At the r2SCAN level, a germanium-for-aluminum substitution in α-alumina (charge -3, Ge relaxed off the site) shows an on-site IFC of Ge (softest axis) of 16.6 eV/Å², an on-site force constant of Ge along the intermediate principal axis of 16.6 eV/Å² and a Ge self-force constant along the stiffest principal axis of 19.5 eV/Å².

At the HSE06 (relaxed in HSE06) level, a single N-for-O substitution in a low-density model of amorphous InGaZnO4 at 5.24 g/cm³ (at an O site originally bonded to Zn at 2.00 Å, In at 2.04 Å, In at 2.05 Å) (remark: a learned potential made the glass; not checked against measurements, and a related check on crystals missed; one site in one model) shows an Ec − ε(+/0) of 0.58 eV, an Ec − ε(0/-) of 0.86 eV, an ε(+/-) − Ev of 1.76 eV, an ε(+/0) − Ev of 1.90 eV and an ε(0/-) − Ev of 1.62 eV.

At the ωB97M-V//r²SCAN+rVV10 level, the reaction O-[C3H9Si]* + MoCp2H2 → O-MoH(C5H5)2* + [C3H9Si]H (MoCp2H2 = bis(cyclopentadienyl)dihydridomolybdenum) at a full inhibitor layer of (dimethylamino)trimethylsilane (bound by SiMe3(NMe2) + H* → SiC3H9* + C2H7N; 2.8 per nm²), less one molecule per cell, on amorphous SiO2 surface with an OH density of 4.1 nm⁻² (1.45 nm² cell) (remark: not checked against measurements; from a constrained structure, not a true saddle; one patch of a glass that a learned potential made; the slab has a lower form) shows an apparent activation energy relative to the separated reactants of 2.53 eV and an Ea from the adsorbed state of 3.32 eV.

At the ωB97M-V without VV10//ωB97X-D3(BJ) level, gaseous SiH2F(NsBu2) (name: (di-sec-butylamino)fluorosilane) shows a μ of 2.23 D.

At the r²SCAN+rVV10 on rev-vdW-DF2 geometries level, an ordered monolayer of the alcohol C18H38O (R-OH → RO* + H*, R = octadecyl, H* on a surface anion) on clean (001) surface of monoclinic HfO2 (remark: this kind of calculation missed its lab check) shows a grafting density σ with the lower energy per molecule (tested at 2.53 and 3.79) of 2.53 molecules/nm².

According to RPBE//rev-vdW-DF2, the decomposition of adsorbed CH3NH2 to adsorbed CH2NH2 and adsorbed H on silicon-terminated HfSi(210) (indexed with b < c < a) (remark: not checked against measurements) has a reaction energy relative to isolated adsorbed species, without coadsorbate interactions of 1.06 eV.

According to r2SCAN, an In atom (with a share of the trapped electrons; neighbours O at 2.10, 2.20, 2.30 and 2.40 Å; nearest metal Zn at 2.68 Å; 4.08 Å from the defect) at interstitial H (charge -1; as a hydroxyl; nearest metals Ga at 2.4 Å, Zn at 2.5 Å, Zn at 2.6 Å, Ga at 2.8 Å and Ga at 3.0 Å) in amorphous In-Ga-Zn oxide (In:Ga:Zn = 1:1:4) (remark: a learned potential made the glass; it may ionize in a larger cell; metals trap two of the electrons, and in HSE06 such forms are almost never as stable as charge +1) has a defect-induced increase in the s-electron population of the atom's sphere of 0.15.

At the HISS + one-dimensional multiphonon theory with HSE06 coupling level, the oxygen vacancy in m-zirconia (on the O site with 3 Zr neighbours at a mean 2.09 Å, net spin 0 μB at charge +2 and 1 μB at charge +1) (remark: from an extrapolated curve; near or past the s-wave limit, so it only shows fast capture; such values missed their lab check badly, and real capture can be far faster) shows a direct nonradiative multiphonon electron capture cross section at T = 300 K, initial charge state +2 of 7.3e-15 cm².